Computed values

| Formula | Space group | Case | Theory | Remark | Result |
|---|---|---|---|---|---|
| monoclinic NiCo2Se4 | C2/m | - | DFT (PBEsol) | - | density of states within about 0.2 eV of the Fermi level 0.644 states/eV per atom |
| Zn₂IrTi(110) | #216 | 12.9 Å thick film | PBEsol+SOC | doubtful: the cells may differ in a second way, such as a distortion that only some of them made, so their differences needn't come from the stated change | density of states within about 0.2 eV of the Fermi level 0.667 states/eV per atom |
| AlIrLa | - | thin film exposing the (010) face, ~8 Å thick, indexed on the ordered crystal's axes, outermost Al replaced by In | DFT (PBEsol) | - | density of states within about 0.2 eV of the Fermi level 0.789 states/eV per atom |
| Pd2Cu2InSn | I4mm | (100) surface, 7.5 Å film | BEEF-vdW | - | density of states within about 0.2 eV of the Fermi level 0.422 states/eV per atom |
| ZrTiSiGe | Pm | (010) surface, 5.5 Å film | DFT (r2SCAN) | doubtful | density of states within about 0.2 eV of the Fermi level 0.327 states/eV per atom |
| Mg5In2Sn2 | - | (001) film, about 12 Å thick (on the ordered crystal's own axes), with Ga for the outermost In | DFT (PBEsol) | doubtful | density of states within about 0.2 eV of the Fermi level 0.376 states/eV per atom |
| InPd₂Th₂(100) | #127 | 15.6 Å thick film | r2SCAN+D3(BJ)-ATM+SOC | - | density of states within about 0.2 eV of the Fermi level 0.764 states/eV per atom |
| Zn₂CaSr₃ | - | thin film exposing the (110) face, slab thickness of about 8 Å | WC | - | density of states within about 0.2 eV of the Fermi level 0.738 states/eV per atom |
| Al₄CuTi₂(11-20) | #160 | 4.2 Å thick film | HSE12 | doubtful: the cells may differ in a second way, such as a distortion that only some of them made, so their differences needn't come from the stated change | density of states within about 0.2 eV of the Fermi level 0.414 states/eV per atom |
| AlGa₂Ta(100) | #139 | 7.6 Å thick film | HSE03 | - | density of states within about 0.2 eV of the Fermi level 0.402 states/eV per atom |
| GaRuMg(110) | #107 | 13.5 Å thick film | MS1 | - | density of states within about 0.2 eV of the Fermi level 0.493 states/eV per atom |
| CoCu3 | C2/m | - | HISS | - | density of states within about 0.2 eV of the Fermi level 0.222 states/eV per atom; spin polarisation near the Fermi level -14.98 %; largest spin moment on one atom 1.954 μB |
| MoAl | - | (100) film, about 8 Å thick, with Ti for the outermost Al | DFT (r2SCAN) | - | density of states within about 0.2 eV of the Fermi level 0.759 states/eV per atom |
| MoTi₅C₆(010) | #12 | 9.1 Å thick film | DFT (PBEsol) | - | density of states within about 0.2 eV of the Fermi level 0.429 states/eV per atom |
| PdPtMg₄Ge₂ | - | thin film exposing the (11-20) face, ~9 Å thick, outermost Mg replaced by Cd | DFT (PBEsol) | - | density of states within about 0.2 eV of the Fermi level 0.283 states/eV per atom |
| In2Ga2STe3 | R3m | - | HISS | - | density of states within about 0.2 eV of the Fermi level 0.298 states/eV per atom |